| Crystal | Symmetry | Method | Result |
|---|---|---|---|
| ScHf4TaGe4 | P4/m, #83 | r2SCAN meta-GGA | 3d-projected electron count per Sc site in the occupied bands 1.9; centroid of the occupied Sc 3d PDOS (E_F = 0) -1.51 eV; 5d-projected electron count per Hf site in the occupied bands 3.2; centroid of the occupied Hf 5d PDOS (E_F = 0) -2.32 eV; 5d-projected electron count per Ta site in the occupied bands 4.0; centroid of the occupied Ta 5d PDOS (E_F = 0) -1.80 eV |
| AgCuInGaTe4 | I-4, #82 | r²SCAN+rVV10 | 5p-projected electron count per Te site in the occupied bands 4.4; occupied Te 5p band center relative to the valence band maximum -3.07 eV |
| SmNiIn | P-62m | r2SCAN meta-GGA | 5p-projected electron count per In site in the occupied bands 2.3; centroid of the occupied In 5p PDOS (E_F = 0) -2.36 eV |
| C10H8Cl2N2OPb | C2, #5 | r²SCAN+rVV10 | 2p-projected electron count per N site in the occupied bands 2.9; occupied N 2p band center relative to the valence band maximum -5.21 eV; 1s-projected electron count per H site in the occupied bands 0.7; occupied H 1s band center relative to the valence band maximum -6.14 eV; 6s-projected electron count per Pb site in the occupied bands 2.0; occupied Pb 6s band center relative to the valence band maximum -5.66 eV |